First-principles data

initially adsorbate-free Al(111) slab with Cl added at an areal density of 4.8 nm⁻², recoil ejection of AlCl from the surface, kick along the outward normal to the group fragment of 1 Al and 1 Cl as a whole, which has 3 Al-Cl bonds to the surface and whose Al lies 2.08 Å below the highest atom, 0.83 nm² cell at 0 K, one trajectory after a recoil of 6.75 eV / r2SCAN molecular dynamics / rise in potential energy 12.98 fs into the simulation 1.20 eV / rise in potential energy 25.93 fs into the simulation 2.89 eV / rise in potential energy 45.68 fs into the simulation 4.47 eV / rise in potential energy 207.19 fs into the simulation 2.94 eV / rise in potential energy 225.35 fs into the simulation 3.71 eV / rise in potential energy 275.06 fs into the simulation 5.66 eV
α-alumina in R-3c, O-site C complexed with O-site Cl, charge 0, spin 1/2, about C1 symmetry, nucleus: O with 4 Al at 1.86 to 1.96 Å, 2.69 Å from the atom with the most spin / PBEsol on HSE06 geometries / ¹⁷O hyperfine coupling (A_xx + A_yy + A_zz)/3 -30.1 MHz / electron–nuclear dipolar coupling constant T for ¹⁷O (A∥ = A_iso + 2T) -6.21 MHz / C_Q(¹⁷O) 2.10 MHz / local spin population from Voronoi analysis 0.044 electrons
amorphous SiO2 on (001) β-Ga2O3, O atom (bonded to 2 Ga at 1.77 to 1.82 Å with an angle of 144°; 1.1 Å into the β-Ga2O3 from the interface) in a stack / HSE06 ΔSCF (remark: atoms' shifts narrowly missed their lab check; one small model of the interface) / O 1s photoemission peak shift on the binding-energy scale, measured from the mean position inside the β-Ga2O3 -0.82 eV
initially adsorbate-free Mo(100) slab with N added at an areal density of 5.1 nm⁻², recoil ejection of Mo from the surface, 0 K, 0.79 nm² cell, Mo kicked outward along the normal, 9 Mo-Mo and 2 Mo-N bonds to the surface, 0.44 Å below the topmost atom / DFT-r2SCAN / mean length of the Mo-Mo bonds anchoring it to the surface, before the kick 2.96 Å / mean length of its Mo–N bonds with the surface prior to the kick 2.26 Å / net atomic charge from Bader analysis of the Mo atom about to be kicked 0.45 e / average net atomic charge (Bader) per Mo atom bonded to it before the recoil is applied 0.29 e / average net atomic charge (Bader) per N atom bonded to it before the recoil is applied -1.36 e